compound; space group; case; functional; remark; result
amorphous SiO2 with 4.1 OH per nm²; -; "reaction O-H* + Ru(EtCp)2 → O-Ru(EtCp)* + EtCpH (Ru(EtCp)2 = bis(ethylcyclopentadienyl)ruthenium) at a full inhibitor layer of (3-aminopropyl)triethoxysilane (bound by APTES + H* → SiC7H18NO2* + C2H6O; 1.4 per nm²), 1.45 nm² cell"; r2SCAN+rVV10; "an unconfirmed saddle; one patch of a glass that a learned potential made; the slab has a lower form"; "reacting H···C separation at the transition state 1.17 angstrom; reacting Ru···O separation at the transition state 2.77 angstrom; reacting O···H separation at the transition state 1.63 angstrom; smallest of 5 reacting Ru–C interatomic distances at the saddle point 2.17 angstrom; r_TS(Ru–C), longest of 5 reacting contacts 2.42 angstrom"
TiSi; Pnma; Ti on Si's site; PBEsol + defect scattering theory; "not checked against measurements; only the initial slope, as a whole at.% may add far less; it's magnetic in only some functionals"; orientationally averaged specific residual resistivity (dilute limit) 155 μΩ cm per at.%
aqueous-phase conversion of [Co(H2O)6]³⁺ to [Co(C3H2O4)(H2O)4]⁺ by uptake of C3H2O4²⁻ and loss of 2 H2O; -; ligand, in any protonation state: malonate; ωB97M-V/C-PCM//B3LYP-D4 with no outer waters; the same calculation in ωB97M-V/SMD missed its lab check; log10 K_assoc at T = 25 °C 47.1
Rh(MeCp)(chd) adsorbed on Rh(111); -; chd: 1,3-cyclohexadiene; detailed balance with unit sticking on optB88-vdW//rev-vdW-DF2; the same calculation in rev-vdW-DF2 missed its lab check on binding energies; "log10 k_des (s⁻¹) at 200 °C 2.8; log10 k_des (s⁻¹) at 300 °C 5.3; log10 k_des (s⁻¹) at 400 °C 7.0"
a-InGaZnO (In:Ga:Zn = 2:1:3); -; "O atom (bonded to 3 In and 1 Zn; 2.76 Å from the defect) at an O vacancy (charge 0; the missing O was bonded to 2 In and 1 Zn; nearest metals Zn at 1.7 Å, In at 1.9 Å, In at 2.1 Å, In at 3.3 Å and Zn at 3.5 Å)"; DFT (r2SCAN); "such values missed their lab check; a learned potential made the glass; it may ionize in a larger cell"; "¹⁷O QCC (C_Q) 2.21 MHz; asymmetry parameter of the nuclear quadrupole interaction 0.44"
monoclinic (P21/c) ZrO2 with Y on 6.25% of the cation sites and Nb on 6.25% of the cation sites; -; clamped to the polar phase's (001) plane at -2% biaxial strain, in its own lowest orientation, one quasi-random Zr28Y2Nb2O64 cell; DFT (PBEsol); not checked against measurements; calculated E_g (counting any defect levels) 3.17 eV
iPrOH adsorbed on bare monoclinic WO3(001); -; adsorbed without dissociation, 0.92/nm²; HSE06-D3//r2SCAN+rVV10; distant slab atoms move, so it may depend on the cell's size; adsorption energy E_ads (negative = exothermic) -1.29 eV
Ge(111):H (one H per top Ge atom) after 2.4 nm⁻² of the H is displaced by I; -; reaction H(surface) + HI(g) → I(surface) + H2(g), periodic surface cell, 1.25 nm² in area; RPBE//r2SCAN+rVV10; r2SCAN+rVV10 missed its lab check on metals; "average ΔE of reaction over the coverage range from zero to the present coverage -0.78 eV; average reaction energy from 0.8 per nm² to this coverage -0.77 eV"
HfZrO4; P21; Na on Hf's site, an ordered alloy; hybrid DFT (HSE06); this charge state isn't settled; "d_min(Na–O), q = -3 2.19 angstrom; off-center displacement of Na (charge state -3) 0.06 angstrom"
rutile TiO2 with 1 Mg for Ti and 2 Ta for Ti in 16 formula units; -; lowest arrangement found, stress-free, space group Cm, the ideal rutile cell's axes a ≤ b, single domain at 0 K and fixed strain; DFT (LDA); "the same calculation in r2SCAN+rVV10 missed its lab check; the rutile cell can't hold a distortion that may lower it; functionals disagree on how polar it is; the cell is polar, so this may be a frozen ferroelectric's response; undoped rutile TiO2 comes out much too soft"; "c-axis large-signal dielectric constant κ for a ±1 MV/cm field swing 225; field-induced polarization at 1 MV/cm along c (stiffer field polarity) 17.70 μC/cm²; charged energy density at 1 MV/cm along c, in the less polarisable sense 7.24 J/cm³; induced polarization at 1 MV/cm in the softer direction along the c axis 22.02 μC/cm²; capacitive energy density at a c-axis field of 1 MV/cm (dielectrically softer polarity) 9.03 J/cm³"
the transition state of the gas-phase ligand exchange Ir(acac)(cod) + Si2H6 → IrH(cod) + CH3C(O)CHC(CH3)OSiH2SiH3; -; "singlet path, step 1 of 2; acac: acetylacetonate, cod: 1,5-cyclooctadiene"; ωB97X-D3(BJ); -; "Si-O bond distance (bond that forms during the reaction) 2.92 angstrom; MBO of the Si–O bond that forms in the reaction 0.00"
reaction SiH4* + Cl* → SiH3* + HCl* on Si-terminated CoSi2(111); -; -; rev-vdW-DF2; "this method missed its lab check; an adsorbed state has a lower form, perhaps behind a barrier; only an estimate, as no saddle converged"; reaction barrier referenced to the separately adsorbed reactants 0.48 eV